DFT results

crystal; system; method; remark; mean cation Bader charge in cation layer 1 (counted from the polarization's positive face) [e]; mean cation Bader charge in cation layer 2 (counted from the polarization's positive face) [e]; mean cation Bader charge in cation layer 3 (counted from the polarization's positive face) [e]; mean cation Bader charge in cation layer 4 (counted from the polarization's positive face) [e]; mean cation Bader charge in cation layer 5 (counted from the polarization's positive face) [e]; mean cation Bader charge in cation layer 6 (counted from the polarization's positive face) [e]
isolated slab with 8 metal-atom layers built from bulk ferroelectric Pca21 ZrO2 in the (011) orientation; polar c axis, coverage of 3 H2O per 38 Å² on each face; r2SCAN+rVV10; not checked against measurements; 2.69; 2.68; 2.68; 2.68; 2.68; 2.68